Computed values

Within PBEsol on HSE06 geometries, the Mg-Nb pair (Mg_{Hf}–Nb_{Hf}) in monoclinic HfO2 (charge -2, spin 1/2, about C1 symmetry, nucleus: Nb with 7 O at 1.92 to 2.31 Å, part of the defect and with the most spin) (remark: transition-metal guests' couplings missed their lab check; much of the isotropic part may be the PAW potential's error; the PAW potential put a test molecule's isotropic part far off; the orbital term is left out, and may be large) is found to have a ⁹³Nb Fermi contact hyperfine coupling a_iso of -131 MHz.